Crystal & Theory & Remark & Calculated E$_g$ excluding tail states [eV] \\
\hline
a-AsSbTe (atomic ratio As:Sb:Te = 31:14:55) & hybrid DFT (HSE06) & a learned potential made the glass & 1.232 \\
a-GeSbTe (atomic ratio Ge:Sb:Te = 12:7:81) & hybrid DFT (HSE06) & a learned potential made the glass & 1.200 \\
a-AsSbTe (atomic ratio As:Sb:Te = 6:17:77) & hybrid DFT (HSE06) & a learned potential made the glass & 1.010 \\
amorphous Ge14Si11Se75 & hybrid DFT (HSE06) & a learned potential made the glass & 2.429 \\